First-principles data

[r2SCAN meta-GGA] LaLu3Cr6O24 (C2): volumetric mass density = 4.76 g/cm³, decomposition energy ΔEd (compound minus competing phases) = 19 meV/atom, atomization energy per atom = 5.56 eV per atom
[r2SCAN meta-GGA] Hf3PbB4 (P-6m2, No. 187): volumetric mass density = 12.51 g/cm³, decomposition energy ΔEd (compound minus competing phases) = 37 meV/atom, atomization energy per atom = 6.65 eV per atom, N(EF) = 0.13 per eV per atom
[r2SCAN meta-GGA] Ti2SnN (Pmmn, No. 59): volumetric mass density = 6.27 g/cm³, atomization energy per atom = 5.42 eV per atom, N(EF) = 0.55 per eV per atom
[r²SCAN+rVV10] chalcopyrite copper gallium diselenide: volumetric mass density = 5.61 g/cm³, decomposition energy ΔEd (compound minus competing phases) = -40 meV/atom, atomization energy per atom = 3.69 eV per atom; vs experiment: density = 5.57 g/cm³ (chalcopyrite, 298 K), cohesive energy = 3.456 eV per atom (heat of atomization)
[r2SCAN meta-GGA] Tc2Si (I4/mmm, No. 139): volumetric mass density = 9.41 g/cm³, decomposition energy ΔEd (compound minus competing phases) = -47 meV/atom, atomization energy per atom = 6.16 eV per atom, N(EF) = 0.46 per eV per atom
[optB86b-vdW] Nb2WSe2S4 (Cm): volumetric mass density = 6.16 g/cm³, decomposition energy ΔEd (compound minus competing phases) = 35 meV/atom, N(EF) = 0.64 per eV per atom
[r2SCAN meta-GGA] Y9Rh4Pd23 (P4/mmm, No. 123): volumetric mass density = 9.92 g/cm³, decomposition energy ΔEd (compound minus competing phases) = 24 meV/atom, atomization energy per atom = 5.07 eV per atom, N(EF) = 0.45 per eV per atom
[r²SCAN+rVV10] magnesium arsenide (Ia-3, No. 206): volumetric mass density = 3.16 g/cm³, decomposition energy ΔEd (compound minus competing phases) = -205 meV/atom, atomization energy per atom = 3.09 eV per atom; vs experiment: density = 3.148 g/cm³ (Mn2O3 type)
[r2SCAN meta-GGA] TlScW2O8 (C2/c, No. 15): volumetric mass density = 8.17 g/cm³, decomposition energy ΔEd (compound minus competing phases) = -7 meV/atom, atomization energy per atom = 6.23 eV per atom
[r²SCAN+rVV10] HoInTe2 (R-3m): volumetric mass density = 6.76 g/cm³, decomposition energy ΔEd (compound minus competing phases) = 21 meV/atom
[r2SCAN meta-GGA] ZnIr2S4 (C2/m, No. 12): volumetric mass density = 7.93 g/cm³, decomposition energy ΔEd (compound minus competing phases) = 173 meV/atom, atomization energy per atom = 4.40 eV per atom
[r2SCAN meta-GGA] Sc4Ti2Cu8Be12Zn3 (I4/mmm, No. 139): volumetric mass density = 5.17 g/cm³, decomposition energy ΔEd (compound minus competing phases) = 28 meV/atom, atomization energy per atom = 3.91 eV per atom, N(EF) = 0.38 per eV per atom